Nb₃B₂ (P4/mbm), W substitutional on Nb (6-fold site), site fraction 1/18 by PBEsol (remark: doubtful: it includes the strain energy of another functional's geometry) -> substitution energy E_sub 0.45 eV
Be3ZnO4 (Amm2), N substituting for O (next to 4 Be), 1 in 16 by PBE -> substitution energy E_sub 5.62 eV
SnGeSTe (R3m), Sb substitutional on Sn, site fraction 1/7 by PBE -> substitution energy E_sub 1.25 eV
galena (PbS), As substitutional on S, site fraction 1/16 by PBE -> substitution energy E_sub 1.46 eV
Si3C2Ge (Pm), Sn substituting for Ge (site 1 of 2), 1 in 4 by PET-OMat-S (machine-learned potential) -> substitution energy E_sub 1.71 eV
Au₂PbP₂ (Cmcm), Mg substitutional on Au (2-fold site), site fraction 1/12 by r2SCAN -> substitution energy E_sub -0.09 eV
GeSi7 (R3), As substituting for Ge, 1 in 4 by PBEsol (remark: doubtful: it includes the strain energy of another functional's geometry) -> substitution energy E_sub 0.11 eV
NiAl (R-3m), Mn substituting for Ni, 1 in 16 by SevenNet-l3i5 (machine-learned potential) -> substitution energy E_sub 0.42 eV
rock salt KCl (Fm3̄m), Se substitutional on Cl, site fraction 1/16 by PBEsol -> substitution energy E_sub 3.62 eV
rhombohedral perovskite BiAlO₃, Hg substitutional on Al, site fraction 1/8 by SevenNet-0+D3(BJ) (machine-learned potential) -> substitution energy E_sub 8.59 eV
SnSi₃O₈ (Cmmm), N substitutional on O (next to 3 Si), site fraction 1/32 by SevenNet-0 (machine-learned potential) -> substitution energy E_sub 4.67 eV
GaAlO3 (R3c), Ge substituting for Al, 1 in 8 by PBEsol -> substitution energy E_sub 5.92 eV
Cd₂HgS₃ (Imm2), In substitutional on Cd, -0.75% biaxial strain in the (001) plane, 1/10 doping by PBEsol -> substitution energy E_sub 0.53 eV
TlSe-type TlInTe₂, Hg substitutional on Tl, site fraction 1/8 by PBE (remark: doubtful) -> substitution energy E_sub 1.08 eV
NbWS2Te2 (P-6m2), Re substituting for W, 1 in 4 by r²SCAN+rVV10 (remark: doubtful: the cells may differ in a second way, such as a distortion that only some of them made, so their differences needn't come from the stated change) -> substitution energy E_sub 1.47 eV
zinc blende CuCl, Se substitutional on Cl, site fraction 1/16 by PBEsol+D3(BJ) (remark: doubtful: it includes the strain energy of another functional's geometry) -> substitution energy E_sub 1.26 eV
Nb₂W₂MoS₁₀, Sb substitutional on S (site 4 of 5) in a sheet, site fraction 1/20 by MACE-MPA-0 (machine-learned potential) -> substitution energy E_sub 2.01 eV
TaSi₄C₅ (P3m1), B substitutional on C (site 3 of 5), site fraction 1/20 by PET-OMAD-S (machine-learned potential) -> substitution energy E_sub 1.12 eV
Cd₄Zn₂S₃Se₃ (P3m1), Br substitutional on S (next to 1 Cd and 3 Zn), site fraction 1/9 by PBE+D4 (remark: doubtful: it includes the strain energy of another functional's geometry) -> substitution energy E_sub 0.83 eV
La3Sn (Pm-3m), Al substituting for Sn, 1 in 8 by PW91 (remark: doubtful: it includes the strain energy of another functional's geometry) -> substitution energy E_sub 1.14 eV
AlBSb₂ (R3m), Zn substitutional on B, site fraction 1/7 by PBEsol -> substitution energy E_sub -1.81 eV
MgCuO₂ (P2₁/m), In substitutional on Cu (site 2 of 2), site fraction 1/8 by SevenNet-0 (machine-learned potential) -> substitution energy E_sub -1.65 eV
HfZrN₂ (P6̄m2), Sc substitutional on Zr, site fraction 1/9 by SevenNet-0 (machine-learned potential) -> substitution energy E_sub -0.66 eV
ThOs₂B₂ (Fddd), Ba substitutional on Th, site fraction 1/6 by r2SCAN -> substitution energy E_sub 2.04 eV